First-principles data

1. Ga2AlN2As (P3m1), S substituting for As (next to 1 Al and 3 Ga), 25% S: r²SCAN+SOC (remark: doubtful: the cells may differ in a second way, such as a distortion that only some of them made, so their differences needn't come from the stated change) mean density of states in a window of roughly ±0.4 eV centred on E_F 0.128 states/eV per atom
2. InZnCoZr (F-43m), neutral Zn on the Zr site, 32-atom host supercell: r2SCAN mean density of states in a window of roughly ±0.4 eV centred on E_F 0.518 states/eV per atom, spin polarisation near the Fermi level -43.59 %, net μ_spin per cell 8.382 μB, largest local magnetic moment (spin contribution) 1.532 μB
3. Nb6ZrV2Cr3 (Cmmm): r2SCAN mean density of states in a window of roughly ±0.4 eV centred on E_F 1.280 states/eV per atom, ω_max(Γ) of the simulation cell 264.8 1/cm, formation energy referenced to the P4/mmm phases of Nb₂VCr and Nb₂ZrCr 43.14 meV per atom
4. Sn₇Co₅ (I4mm), Ru-for-Co substitution (9-fold site), 1 out of 15: r2SCAN mean density of states in a window of roughly ±0.4 eV centred on E_F 0.591 states/eV per atom
5. Sn₆LaMg (P4/mmm): HSE06 mean density of states in a window of roughly ±0.4 eV centred on E_F 0.380 states/eV per atom
6. Cu₃SiTe₄ (I-42m), Li-for-Cu substitution (site 2 of 2), 1 out of 12: EV93 mean density of states in a window of roughly ±0.4 eV centred on E_F 0.473 states/eV per atom
7. ordered InP₀.₂₅As₀.₇₅ (R-3m): r2SCAN mean density of states in a window of roughly ±0.4 eV centred on E_F 0.450 states/eV per atom
8. AuYCaGe (F-43m), Ga-for-Ge substitution, 1 out of 8: AM05 mean density of states in a window of roughly ±0.4 eV centred on E_F 0.339 states/eV per atom